the GeH(OH)⁺ + OH dissociation channel of isolated GeH(OH)2⁺ was studied in ωB97M-V//ωB97X-D3(BJ) (remark: not checked against measurements), where its fragmentation energy at 0 K equals 4.25 eV.
Within RPBE-D3//r2SCAN+rVV10, the CH2F2/m-HfO2(-111) adsorption system, fluorinated surface with 18.3 fluorine atoms/nm² (molecularly adsorbed at 0.76 per nm²) (remark: not checked against measurements; the surface is metastable, as it has a lower form) is found to have an adsorption energy (negative if bound) of -0.11 eV.
Within ωB97M-V//ωB97X-D3(BJ), the gas-phase dissociation NtBu⁺ (rearranged) → tBu⁺ + N (parent molecule: tert-butylnitrene) (remark: not checked against measurements) is found to have a fragmentation energy at 0 K of 3.72 eV.
The reaction P (adatom) + As (top layer) → P (top layer) + As (adatom) (incorporation of an adatom) on clean Si(001)-2×1, with its top layer of As (2.36 nm² cell) was studied in RPBE//r2SCAN+rVV10 (remark: not checked against measurements), where its energy of incorporation, negative when favorable equals -0.27 eV.
gaseous GeBr2I⁺ (singlet, cation of: dibromoiodogermyl radical) was studied in ωB97X-D3(BJ), where its E_ZPE equals 0.082 eV.
Within B3LYP-D4/C-PCM, the third transition state in the aqueous cleavage of the Si-O bond of Si(OH)3-OH by H3PO4 (3 further explicit waters, etchant at 1 mol/L, associative path; at this point: Si-O breaks) is found to have a Si-O bond distance (bond to the leaving group) of 2.340 Å and an imag. freq. (abs. value) of 94 cm^-1.
Within r2SCAN+rVV10, one Ir atom on free-standing monolayer 1H-MoS2 with one S vacancy in the top face, under 2% biaxial tensile strain (transition state for permeation through the layer) is found to have a vertical displacement from the sheet midplane, upward positive of -0.66 Å, a net atomic charge of Ir from Bader analysis of -0.16 e, a Hirshfeld magnetic moment of Ir of 0.11 Bohr magnetons, a spin moment of the whole cell (N↑ − N↓) of 1 Bohr magnetons, a closest Ir–S distance of 2.21 Å and a closest Ir–Mo distance of 2.39 Å.
Within GGA-PBEsol, the band of the bend of OH bonded to Si (mixed with the Si-O stretch of OH bonded to Si; motion of the slab's own bonds; the higher in wavenumber of 2 such; one mode per cell) at the reacting site before the step O-H* + Si(nPr)Cl3 → O-Si(nPr)Cl2* + HCl on amorphous SiO2 slab bearing 4.1 OH per square nanometer of surface (computational cell 1.5 nm² in area) (remark: such values missed their lab check in r2SCAN+rVV10; one small patch, and a learned potential made the glass; less sure, as it couples to atoms that were held) is found to have a harmonic normal-mode frequency of 852 cm^-1.
solid Hf(C12H14NO)2(NMe2)2 (C12H14NO has SMILES CC([O-])=CC(C)=Nc1ccc(C)cc1) (crystalline molecular solid, P21/c symmetry, primitive-cell Z = 4) was studied in rev-vdW-DF2 (remark: this method missed its lab check on differences between like compounds; this functional's sublimation energies depend on the pseudopotentials), where its vibrationless sublimation energy Δ_subE at 0 K equals 165.9 kJ mol⁻¹, its sublimation enthalpy at 298 K, estimated as the static lattice energy magnitude minus 2RT equals 160.9 kJ mol⁻¹, its E_coh (relative to isolated molecules at the in-crystal geometry) equals 179.3 kJ mol⁻¹ and its negative of the intramolecular strain energy in the crystal equals -13.5 kJ mol⁻¹.
An O atom (bonded to 2 In and 2 Zn; 2.68 Å from the defect) at an O vacancy (charge 0; the missing O was bonded to 2 In, 1 Ga and 1 Zn; nearest metals Zn at 1.4 Å, In at 2.3 Å, In at 2.4 Å, Ga at 2.4 Å and Zn at 3.5 Å) in In-Ga-Zn oxide (amorphous, 2:1:1 metal atomic ratio) was studied in r²SCAN (remark: such values missed their lab check; a learned potential made the glass; it may ionize in a larger cell), where its ¹⁷O C_Q equals 2.00 MHz and its η (EFG) equals 0.13.
Within r2SCAN-D4/SMD//B3LYP-D4, the aqueous cleavage of the Si-N bond of SiCl(OH)2-NHSiH3 (a cluster model of nitride with leftover Cl) by water (in neat water with 3 additional explicit waters, associative route) (remark: this method missed its lab check) is found to have a Gibbs free energy change from the separated reactants to the product complex at 25 °C of -28.1 kJ mol⁻¹.
The reaction Hf(NEtMe)4 → Hf(NEtMe)3* + NEtMe* (Hf(NEtMe)4 = tetrakis(ethylmethylamido)hafnium) at a full inhibitor layer of ethanol (bound by EtOH → C2H5O* + ½ H2; 5.7 per nm²) on clean ruthenium (0001) surface (1.57 nm² of surface per supercell) was studied in optB88-vdW//r2SCAN+rVV10 (remark: not checked against measurements; a product has no bond to the surface, and might desorb; includes a rearrangement of the surface; the inhibitors move aside, over an unknown barrier), where its adsorbed-product state energy with respect to the isolated reactants equals -0.68 eV.
Within r²SCAN, C11b WSi2 with Cl substituted on Si sites at the (112)[1-10] symmetric tilt grain boundary (preferred segregation site, areal solute density 1/0.82 nm⁻²) is found to have a d_min(Cl-W) at the Cl solute of 2.53 Å, a d_min(Cl-Si) at the Cl solute of 2.56 Å, a net atomic charge of the Cl solute (Bader) of -0.76 e and a Voronoi volume of the Cl solute of 17.8 Å^3.
the gas-phase reaction In(OiPr)3 + H2S → In(OiPr)2(SH) + iPrOH was studied in PBE0-D3(BJ), where its magnitude of the imaginary vibrational frequency at the first-order saddle point equals 176 cm^-1, its breaking S-H bond length in the transition state equals 1.435 Å, its breaking In-O bond length in the transition state equals 2.068 Å, its O-H distance of the forming bond at the TS equals 1.598 Å and its In-S distance of the forming bond at the TS equals 2.696 Å.
the (116)[1-10] Σ19 symmetric tilt GB in CsCl-structured IrAl was studied in r²SCAN (remark: not checked against measurements), where its W_sep equals 4.13 J/m2.
An H atom (of a hydroxyl; nearest O at 0.963 and 2.87 Å; its O has Zn at 1.96 Å (which has 4 O), In at 2.22 Å (5 O)) at interstitial H (charge -1; as a hydroxyl; nearest metals Zn at 2.4 Å, In at 2.7 Å, Ga at 3.0 Å, Zn at 3.4 Å and Zn at 4.0 Å) in low-density amorphous InGaZnO4 (4.75 g/cm³) was studied in r²SCAN (remark: such values missed their lab check, which had only other elements; a learned potential made the glass; metals trap two of the electrons, and in HSE06 such forms are almost never as stable as charge +1; includes a lasting rearrangement of the glass), where its ²H quadrupolar coupling constant (C_Q) equals 0.317 MHz and its η (EFG) equals 0.02.
Se_S in free-standing monolayer 1T-HfS2 was studied in HSE (remark: the defect holds the carrier little better than the perfect sheet does; such values missed their lab check), where its (2+/0) level relative to the valence band maximum equals -0.14 eV, its (2+/0) level's depth below the conduction band minimum equals 2.32 eV and its charge-state transition energy E(+2/0) on the absolute vacuum scale equals -7.19 eV.
Within r2SCAN+rVV10//rev-vdW-DF2, the elementary step Ta(NH)F3* → Ta(NH)F2* + F* on the N-terminated (10-11) surface of ε-phase TaN (remark: this method puts whole depositions too far uphill) is found to have a reaction energy relative to isolated adsorbed species, without coadsorbate interactions of -0.49 eV.
Substitutional boron on the silicon site paired with substitutional boron on the silicon site (B_Si–B_Si) in 4H-silicon carbide [P6_3mc, No. 186] (4H polytype, charge -1, spin 1/2, on the hexagonal site of Si and the hexagonal site of Si, about C1 symmetry, nucleus: C with 1 B at 1.79 Å and 3 Si at 1.88 to 1.89 Å, 2.72 Å from the atom with the most spin) was studied in DD-PBE0 on HSE06 geometries, where its ¹³C isotropic hyperfine parameter a_iso equals 40.4 MHz, its anisotropic ¹³C HFC A_aniso (A∥ = A_iso + 2A_aniso) equals 8.08 MHz and its ∫(ρ↑ − ρ↓) dV over the atom's Voronoi cell equals 0.078 electrons.
Within HSE06 on r2SCAN geometries, a Zn atom (bonded to 5 O; to 4 O without the defect; 3.62 Å from the defect) at an O vacancy holding one H (charge -1; as H on metal; the missing O was bonded to 3 Ga and 1 Zn; nearest metals Ga at 2.0 Å, Ga at 2.2 Å, Ga at 2.4 Å, Zn at 2.4 Å and Ga at 3.0 Å) in In-Ga-Zn oxide (amorphous, 1:3:2 metal atomic ratio) (remark: such values missed their lab check; a learned potential made the glass; it may ionize in a larger cell; metals trap two of the electrons, and in HSE06 such forms are almost never as stable as charge +1; includes a lasting rearrangement of the glass) is found to have a ⁶⁷Zn quadrupole coupling C_Q (eQV_zz/h) of -23.1 MHz.
the reaction Ir(cyclo[CH2CHCHCHCHCH])(MeCp)* → Ir(MeCp)* + cyclo[CH2CHCHCHCHCH]* on Ir(111) was studied in optB88-vdW//rev-vdW-DF2 (remark: the same calculation in rev-vdW-DF2 missed its lab check; the barrier may be far too high, as the path may not begin at the reactant's lowest pose), where its activation energy from the adsorbed reactant equals 0.63 eV.
Within r2SCAN+rVV10, an O atom (bonded to 2 H, and to Mo of the surface) of intact adsorbed H2O on adsorbate-free Mo(110) (adsorbate coverage of 0.89 per nm²) (remark: at best metastable, as a reacted form is lower) is found to have an oxygen–hydrogen bond length of 0.97 Å, an O(adsorbate)-Mo(surface) bond distance of 2.29 Å and a Δz above the uppermost heavy atom of the adsorbate-free surface of 2.4 Å.
an isolated pair of neutral Sb and Bi atoms (lowest electronic state found, head-on collision, by centre-of-mass energy) was studied in scalar-relativistic ωB97M-V (remark: not checked against measurements), where its distance of closest approach at 300 eV equals 1.051 Å, its distance of closest approach at 1000 eV equals 0.787 Å and its distance of closest approach at 3000 eV equals 0.577 Å.
Hydrogen at an interstitial site (H_i) in wurtzite aluminum nitride [P6_3mc, No. 186] (charge state +1, free-carrier scattering neglected, defect concentration 1 × 10²⁰ cm⁻³) was studied in r2SCAN + T-matrix and Boltzmann transport (remark: this method missed its lab check on dopants that give free carriers; the defect's scattering is probably a little low; rough, as an atom is too loosely held to be harmonic), where its lattice thermal conductivity perpendicular to the c axis at room temperature equals 144 W m⁻¹ K⁻¹ and its phonon thermal conductivity parallel to the c-axis at room temperature equals 120 W m⁻¹ K⁻¹.
solid Ru(C5H3BrI)(C5H5) (C5H3BrI has SMILES Brc1c[cH-]cc1I) (molecular crystal, space group P212121, 4 formula units per primitive cell, hypothetical packing copied from the Fe analogue) was studied in rev-vdW-DF2 (remark: this method missed its lab check on differences between like compounds; melting and decomposition are ignored; this method overstates metal-organics' vapor pressures, on average over tenfold; this functional's sublimation energies depend on the pseudopotentials), where its log10 VP (Pa, 25 °C) equals -1.3, its log10 VP (Pa, 50 °C) equals 0.1, its log10 VP (Pa, 100 °C) equals 2.2, its log10 VP (Pa, 150 °C) equals 3.8 and its temperature for a sublimation pressure of 1 Torr equals 371 K.
Within HSE, an interfacial Si dangling bond (O₂Si back-bonds) at the Si(001)/SiO2 interface, structural model 2 (0.9 Å into the amorphous SiO2 from interface 1, total charge 0, reaction: Si-H + HF → Si-F + H2) (remark: one path at one site in one model; the reactants have a lower arrangement; not checked against measurements) is found to have a forward barrier height of 1.30 eV and a ΔE = E_final − E_initial of -1.36 eV.
Within r2SCAN+rVV10 on rescaled r2SCAN geometries, migration of the boron interstitial in NiSi (nickel monosilicide) [Pnma, No. 62] (remark: not checked against measurements; a lower path may have been missed) is found to have a diffusion barrier along [100] without ZPE correction of 0.98 eV and an energy barrier for [100] diffusion with zero-point vibrational energy from r2SCAN of 0.98 eV.
an O-vacancy complex with 2 N in place of 2 neighboring O, near the interface between amorphous SiO2 and the amorphous InGaZnO4 beneath it (1.3 Å into the a-InGaZnO4 from interface 1) was studied in HISS (remark: one site in one model; the defect moves or rebonds away from this site; a nearby site is lower; a lower state of another sort isn't counted; includes a wider rearrangement of the stack; an unsure charge correction; the same calculation in HSE06 missed its lab check), where its E(+4/+3) − E_V, with E_V of amorphous InGaZnO4 equals 1.98 eV.
Within RPBE//rev-vdW-DF2, the reaction 1/2 [RhCl3]2(g) + Si2H6(g) → RhSi(s) + SiHCl3(g) + 5/2 H2(g) (remark: this method missed its lab check, putting depositions too far uphill) is found to have a ΔE_el for the reaction of -5.44 eV, a Gibbs reaction energy at 200 °C, all gases at 1 bar each of -6.37 eV, a Gibbs reaction energy at 300 °C, all gases at 1 bar each of -6.55 eV and a Gibbs reaction energy at 400 °C, all gases at 1 bar each of -6.72 eV.
gaseous SiBr4 (name: silicon tetrabromide) was studied in ωB97M-V//ωB97X-D3(BJ), where its Br 4p character of the added electron's orbital in the geometry-optimised anion equals 50 %, its Si 3s character of the added electron's orbital in the geometry-optimised anion equals 30 %, its Si 3p character of the added electron's orbital in the geometry-optimised anion equals 15 % and its RMS radius of the excess-electron orbital in the relaxed anion equals 2.4 Å.
Argon at an interstitial site (Ar_i) in ferroelectric lithium tantalate [R3c, No. 161] (chemical potentials referenced to the elemental phases) was studied in rev-vdW-DF2 with HSE06 band edges (remark: a lower state may be missing; the guest may have taken a host atom's site; not checked against measurements), where its ΔH_f (E_F = E_VBM + E_g/2) equals 4.61 eV and its stable charge state q at midgap E_F equals 0.00 e.
Within r2SCAN+rVV10, the reaction Ru(dmbd)(CO)3 → RuC9H10O3(NH2)* (in which the surface's Si-N bond parts, with what it took from the surface in brackets; Ru(dmbd)(CO)3 = tricarbonyl(2,3-dimethylbutadiene)ruthenium) at a full inhibitor layer of acetic acid (bound by AcOH + NH2* → C2H3O2* + NH3; 4.3 per nm²) on amorphous Si3N4 surface with 4.3 NH2 nm⁻² and 4.3 NH nm⁻² (1.16 nm² of surface per supercell) (remark: one patch of a glass that a learned potential made; the slab has a lower form) is found to have an interatomic distance between the reacting oxygen and silicon atoms at the transition state of 2.15 Å, an interatomic distance between the reacting carbon and nitrogen atoms at the transition state of 1.49 Å and an interatomic distance between the reacting silicon and nitrogen atoms at the transition state of 1.94 Å.